DFT results

Calculations on the isolated neutral As–Ru diatomic system (CM-frame energies, classical scattering off the repulsive wall of the lowest electronic state found) with scalar-relativistic MP2 (remark: not checked against measurements; far from CCSD(T), as second order isn't enough) yield a momentum-transfer cross section (at 100 eV) of 4.34 Å², a momentum-transfer cross section (at 300 eV) of 2.82 Å², a momentum-transfer cross section (at 1000 eV) of 1.52 Å² and a momentum-transfer cross section (at 3000 eV) of 0.816 Å².
With rev-vdW-DF2, we obtain for the reaction NH3* → NH2* + H* on Si-terminated ZrSi2(021) (axes c < a < b) a N-H distance in the transition state (breaking bond) of 1.37 Å, a magnitude of the transition state's imaginary frequency (rigid slab) of 1278 cm-1, a net Bader charge on the adsorbate in the transition state of -0.41 e and a zero-point correction to the forward barrier of -0.18 eV.
With DFT (r2SCAN), we obtain for fcc Cu(110) capped with a thin melt-quenched Ru layer (film areal density 30×10¹⁴ cm⁻², averaged over 2 structural models, A = 108 Å²) (remark: a learned potential made the layer) a mean Cu-Ru bond length between added atoms and the substrate of 2.83 Å.
Calculations on a single Cu self-diffusion hop by the vacancy mechanism in Cu (No. 225) (jump vector (0, 0.5, 0.5) in fractional coordinates, jump length 2.53 Å) with DFT (r2SCAN) (remark: not checked against measurements) yield an energy barrier of 0.77 eV.
With transition-state theory on r²SCAN+rVV10, we obtain for the reaction [C11H19O2]* + MoO2Cl2 → Cl* + [C11H19O2]MoO2Cl at a full inhibitor layer of 2,2,6,6-tetramethyl-3,5-heptanedione (enol) (bound by Hthd + NH2* → C11H19O2* + NH3; 1.7 per nm²) on NH2/NH-terminated amorphous Si3N4 (4.3 NH2/nm², 4.3 NH/nm²) (1.16 nm² slab cell, gas phase at 10 Pa) (remark: not checked against measurements; from a constrained structure, not a true saddle; its edge-sharing tetrahedra may be unusually reactive; one patch of a glass that a learned potential made; the slab has a lower form; with estimated vibrations) a log10 of the prefactor of the reaction from the adsorbed state in s⁻¹ (400 °C) of 12.4 and a log10 of the rate constant of the reaction from the adsorbed state in s⁻¹ (400 °C) of -12.5.
Calculations on splitting of chemisorbed TaF2 into adsorbed TaF and a fluorine adatom on Al-terminated Al3Ta(110) with harmonic transition-state theory on optB88-vdW//rev-vdW-DF2 (remark: the same calculation in rev-vdW-DF2 missed its lab check on barriers; DFT didn't follow the whole path) yield a log10 of the forward rate constant in s⁻¹ (200 °C) of 6.1, a log10 of the forward rate constant in s⁻¹ (300 °C) of 7.2, a log10 of the forward rate constant in s⁻¹ (400 °C) of 8.0 and a log10 of the backward rate constant in s⁻¹ (300 °C, per site at unit coverages) of 9.1.
With r²SCAN+rVV10//rev-vdW-DF2, we obtain for NiI2 on Ni-terminated δ-Ni2Si(100), indexed with b < a < c (remark: the same calculation in rev-vdW-DF2 missed its lab check on binding energies; some starts fell apart, so it may be short-lived) a harmonic free energy of adsorption at 10 Pa (200 °C) of -3.23 eV, a harmonic free energy of adsorption at 10 Pa (300 °C) of -2.96 eV and a harmonic free energy of adsorption at 10 Pa (400 °C) of -2.68 eV.
With r²SCAN ΔSCF on r²SCAN+rVV10 geometries, we obtain for a surface F atom (bonded to Al, and to Al of the adsorbate; 0.4 Å above the adsorbate-free surface's top heavy atom) beside intact adsorbed AlMe3 on am-Al2O3 with a surface F concentration of 7.2 at./nm² (surface coverage 0.90 nm⁻²) (remark: its lab check passed, but had no case like this; one small patch, and a learned potential made the glass; the surface is metastable, as it has a lower form; partly dissociated, with a bond stretched by over 18%; at best metastable, as a reacted form is lower; a bond of the surface opens) a core-level F 1s binding energy (from the vacuum level of the adsorbate-free surface, calibrated to one measured line) of 693.80 eV.
With HSE06 on r²SCAN geometries, we obtain for an O atom (bonded to 2 In and 1 Ga; 2.75 Å from the defect) at an O vacancy holding one H (charge -1; as H on metal; the missing O was bonded to 2 Ga and 1 Zn; nearest metals Ga at 1.6 Å, Zn at 1.7 Å, Ga at 2.1 Å, Ga at 3.1 Å and Zn at 3.5 Å) in a-InGaZnO4 obtained at a quenching rate of 3 K ps⁻¹ (remark: such values missed their lab check; a learned potential made the glass; it may ionize in a larger cell; metals trap two of the electrons, and in HSE06 such forms are almost never as stable as charge +1) a quadrupole coupling C_Q of ¹⁷O of 5.98 MHz.
With DFT-PBEsol, we obtain for a carbon substitutional on oxygen in monoclinic HfO2 (No. 14) (3-fold O site, q = -2) an on-site force constant of C (softest direction) of 5.7 eV/Å², an on-site force constant of C (intermediate direction) of 19.5 eV/Å² and an on-site force constant of C (stiffest direction) of 37.6 eV/Å².
Calculations on a surface W atom (bonded to H and 10 W, and to Si of the adsorbate; level with the adsorbate-free surface's top heavy atom; one of 3 alike) beside the adsorbed product of the step SiH4 → SiH3* + H* on W(110) (clean surface) (surface coverage 0.88 nm⁻²) with RPBE ΔSCF on r²SCAN+rVV10 geometries (remark: its lab check passed, but had no case like this; the product may have lower forms) yield a core-level W 4f7/2 binding energy (from the Fermi level, calibrated to one measured line) of 31.11 eV and a core-level W 4f7/2 binding-energy shift (relative to the substrate's own line) of -0.28 eV.
With hybrid DFT (HSE06), we obtain for Ga on In's site in bixbyite In2O3 (Ia-3) (charge +1, spin 1/2, on the In site with 6 O at a mean 2.18 Å, about C1 symmetry, nucleus: In with 6 O at 2.11 to 2.34 Å, 2.34 Å from the atom with the most spin) a quadrupole coupling eQVzz/h of ¹¹⁵In of 202 MHz, a field-gradient asymmetry η of 0.55, a net spin on the atom (in its Voronoi cell) of -0.005 electrons, a net s spin on the atom (in its PAW sphere) of -0.002 electrons, a net p spin on the atom (in its PAW sphere) of -0.004 electrons and a net d spin on the atom (in its PAW sphere) of -0.001 electrons.